| compound | case | functional | remark | result |
|---|---|---|---|---|
| SiO₂ with an amorphous structure | one HCl molecule, single-cell bottleneck in a ring containing 8 silicon and 8 oxygen atoms, center-to-nearest-atom distance 2.03 Å in the pristine glass, closest approach 1.91 Å between H and O | r²SCAN+rVV10 | not checked against measurements; a learned potential made the glass | permeation energy barrier ΔE_perm (top of the easiest pathway through the glass, with the free gas as zero) 1.21 eV; diffusion barrier (highest point on the lowest-barrier path through the glass, relative to the lowest-energy site) 1.68 eV; zero-point energy (ZPE) correction to the energy barrier for permeation 0.07 eV |
| porous organosilicate glass (SiCOH) with two methyl groups to three Si (modelled as Si27C18O45H54) | one H2 molecule, at one cell's bottleneck, centred 2.77 Å from the nearest atom of the undisturbed glass, closest contact H to H 2.72 Å | PBE0-D3(BJ) on r²SCAN+rVV10 geometries | not checked against measurements; the glass is a bond-switching model; the top is approximate, as no saddle converged | permeation energy barrier ΔE_perm (top of the easiest pathway through the glass, with the free gas as zero) -0.07 eV; diffusion barrier (highest point on the lowest-barrier path through the glass, relative to the lowest-energy site) 0.04 eV |